Computed values

Crystal, Symmetry, System, Method, Remark, Result
"initially bare Ir(100), after adsorbing 13.6 S per nm²", -, "reaction H2S(g) → S(surface) + H2(g), 1.18 nm² cell", r2SCAN+rVV10, "this method missed its lab check; a rebuilt layer, which a real surface needn't reach", mean reaction energy (from zero up to this coverage) -1.24 eV
reaction Ru(EtCp)2* → Ru(EtCp)* + (EtCp)* on Ru(10-15) precovered with 1.2 (EtCp) per nm², -, 1.69 nm² surface supercell, optB88-vdW//rev-vdW-DF2, "the same calculation in rev-vdW-DF2 missed its lab check on clean surfaces' barriers; an adsorbate's ring lies on the surface, and has nearly left its metal; an adsorbed state may be short-lived; the barrier may be far too high, as the path may not begin at the reactant's lowest pose", activation barrier from the adsorbed reactant 0.31 eV
beta-gallium oxide, C2/m, "magnesium–chlorine defect pair (Mg(Ga)–Cl(O)), charge +1, spin 1/2, on the O site with 3 Ga at a mean 1.91 Å and the Ga site with 6 O at a mean 2.00 Å, about C1 symmetry, nucleus: Mg with 5 O at 1.95 to 2.17 Å and 1 Cl at 2.40 Å, part of the defect, 2.17 Å from the atom with the most spin", r2SCAN on HSE06 geometries, -, net spin on the atom (in its Voronoi cell) -0.004 electrons
amorphous TiSi2O6, -, "one Ne atom, at one cell's lowest site, centred 2.75 Å from the nearest atom of the undisturbed glass, closest contact Ne to O 2.86 Å, at rest", r2SCAN+rVV10, a learned potential made the glass; bonds of the glass change; counted from a lower form of the glass, harmonic wavenumber of the guest with the glass held still (highest mode) 120 cm-1; harmonic wavenumber of the guest with the glass held still (2nd highest mode) 60 cm-1; harmonic wavenumber of the guest with the glass held still (3rd highest mode) 40 cm-1
amorphous In-Ga-Zn oxide (In:Ga:Zn = 10:1:1), -, "Ga atom (bonded to 5 O; 1.35 Å from the defect) at an O vacancy (charge +2; the missing O was bonded to 2 In and 1 Ga; nearest metals Ga at 1.3 Å, In at 2.4 Å, In at 2.5 Å, Zn at 2.9 Å and In at 3.3 Å)", HSE06 on r2SCAN geometries, such values missed their lab check; a learned potential made the glass; includes a lasting rearrangement of the glass, quadrupole coupling C_Q of ⁷¹Ga -20.3 MHz
ordered Mg0.25Zn0.75Se, P-43m, "boron on the selenium site (B(Se)), alloy with ordered site occupancies", r2SCAN with HSE06 band edges + a polaron self-interaction correction, may be too deep; the host's gap may be too narrow, transition level above valence band (0/-1) 1.32 eV; transition level below conduction band (0/-1) 1.32 eV
H-containing As_Si complex near the interface of HfO2/SiO2 on Si0.75Ge0.25(001) coherently strained to Si, -, "3.1 Å from interface 1 into the Si0.75Ge0.25, whose upper (001) face abuts SiO2", DFT (r2SCAN), one site in one model; the passivant doesn't stay bonded at the defect; not checked against measurements, passivation reaction energy (negative if exothermic) exchanging atoms with H2 molecules (Fermi level at mid-gap of Si0.75Ge0.25) 0.73 eV
gallium nitride (GaN), -, "vacancy–zinc defect pair (V(N)–Zn(Ga)), spin state with total moment 1 μB for defect charge +1 and 0 μB for defect charge 0", DD-r2SCAN, one charge is never the lowest (negative U); such values missed their lab check, "relaxation energy (charge +1, from the geometry of charge 0) 0.88 eV; Huang Rhys factor (charge +1, from the geometry of charge 0) 36; effective phonon energy (charge +1, along the +1/0 configuration coordinate) 21 meV; relaxation energy (charge 0, from the geometry of charge +1) 0.97 eV; Huang Rhys factor (charge 0, from the geometry of charge +1) 36; effective phonon energy (charge 0, along the +1/0 configuration coordinate) 24 meV"
amorphous phase of In-Ga-Zn-O with 1:2:1 cation stoichiometry, -, "Ga atom (bonded to 4 O; 4.00 Å from the defect) at interstitial H (charge -1; as a hydroxyl; nearest metals Ga at 2.3 Å, Ga at 2.4 Å, In at 2.5 Å, Ga at 2.6 Å and In at 2.9 Å)", DFT (r2SCAN), "not checked against measurements; a learned potential made the glass; metals trap two of the electrons, and in HSE06 such forms are almost never as stable as charge +1; includes a lasting rearrangement of the glass; without the cell's charged background, about 0.2 eV higher per unit of positive charge; with the core hole its sign may differ", initial-state Ga 1s binding-energy shift (relative to its element's mean in the defect-free film) 0.17 eV; initial-state Ga 1s binding-energy shift (relative to the same atom without the defect) -0.05 eV
reaction Ni(acac)2* → Ni(CH3C(O)CC(CH3)O)(acac)* + H* on Al/Ni-terminated NiAl(110) precovered with 1.8 CH3CH(CH2)CH3 per nm², -, "1.64 nm² cell, acac: acetylacetonate", optB88-vdW//rev-vdW-DF2, the same calculation in rev-vdW-DF2 missed its lab check on clean surfaces' barriers, "activation barrier from the adsorbed reactant 2.09 eV; energy of the transition state less that on the clean surface, both relative to the gas -0.24 eV"
α-cristobalite SiO2(101) with 2.4 OSiMe3 and 2.4 OH per nm², -, "surface O atom (bonded to H and Si, and to Ti of the adsorbate; 3.3 Å below the adsorbate-free surface's top heavy atom) beside intact adsorbed TiF4, coverage 0.61 per nm²", r2SCAN ΔSCF on r2SCAN+rVV10 geometries, "its lab check passed, but had no case like this; one of several forms of this termination", "core-level O 1s binding energy (from the vacuum level of the adsorbate-free surface, calibrated to one measured line) 538.88 eV; core-level O 1s binding-energy shift (relative to the substrate's own line) 1.61 eV; initial-state part of the O 1s shift (relative to the substrate's own line) 1.32 eV; final-state (screening) part of the O 1s shift (relative to the substrate's own line) 0.29 eV"
"Si0.5Ge0.5(100)-(2×1), with one F on each dimer atom", -, "etch step F2(g) → F (on a further Si) + F (on the site's neighbour Ge and a further Ge), with the surface's Ge-Ge parted (the first reaction of F2 near the Si-Ge back bond of (*Ge)2(*GeF)SiF), at a site with one Si that starts bonded to F at 1.59, Ge at 2.38, Ge at 2.39 and Ge at 2.46 Å, 1.22 nm² cell", transition-state theory on r2SCAN+rVV10, this method missed its lab check on barriers; another bond may react more easily; one random arrangement of the alloy, "log10 of the rate of crossing the barrier in s⁻¹ (from the gas at 1 Torr, per free site, 250 °C) 4.5; log10 of the rate of crossing the barrier in s⁻¹ (from the gas at 1 Torr, per free site, 600 °C) 4.0"